{"compound": "AlN(0001), with three F for every four top Al atoms", "system": "O atom (bonded to H and C, and to Al of the surface; donating an H bond to F) of intact adsorbed EtOH, coverage 1.00 per nm²", "method": "HSE06 ΔSCF on r²SCAN+rVV10 geometries", "remark": "its lab check passed, but had no case like this; the slab has an unscreened polarization field; the slab's own field lowers the top's lines by roughly 0.55 eV against the substrate's; a bond of the surface opens", "O 1s core ionization energy (relative to the vacuum level of the surface with no adsorbate, calibrated using one experimental peak) [eV]": 539.85}
{"compound": "zinc-blende GaAs", "space_group": "F-43m", "system": "beryllium atom occupying a gallium lattice site complexed with antisite arsenic on the gallium sublattice, charge +1, Cs symmetry, local vibrational mode: the highest of 3", "method": "PBEsol at r²SCAN's lattice", "harmonic mode frequency ω (64-site supercell, Brillouin zone sampled at one point) [cm⁻¹]": 511}
{"compound": "interstitial B atom beneath the Rh(100) surface", "system": "B areal density 1.7 nm⁻², energetically preferred site in the top 2.15 Å of the solid", "method": "r²SCAN+rVV10 on rescaled rev-vdW-DF2 geometries", "remark": "the same calculation in rev-vdW-DF2 missed its lab check on pure metals", "boron absorption energy (gas reference: BH3 minus 3/2 H2, negative for exothermic uptake) [eV]": -1.25, "energy difference ΔE with respect to B at the surface adsorption site [eV]": 1.22}
{"compound": "Si-O scission by HF(aq) in SiF3-OTi(OH)3 (Ti silicate cluster)", "system": "3 extra explicit H2O, [etchant] = 1 M, associative pathway", "method": "PBE0-D3(BJ)/SMD//B3LYP-D4", "remark": "this method missed its lab check; includes the metal's uptake of water; the metal may hold too few waters; forms with a further bridge, which can be much lower, were left out", "ΔG(separated reactants → reactant complex) at 25 °C [kJ/mol]": 17.9, "Gibbs free energy of the first transition state (Si-F bond formation) relative to the separated reactants at 25 °C [kJ/mol]": 27.1, "G(first intermediate, adduct) − G(separated reactants) at 25 °C [kJ/mol]": -5.8, "G(TS2, 2 H transfers) − G(separated reactants) at 25 °C [kJ/mol]": 38.8, "G(INT2, adduct) − G(separated reactants) at 25 °C [kJ/mol]": 17.9, "relative Gibbs energy of the third transition state (Si-O bond formation, 25 °C, separated reactants = 0) [kJ/mol]": 24.7}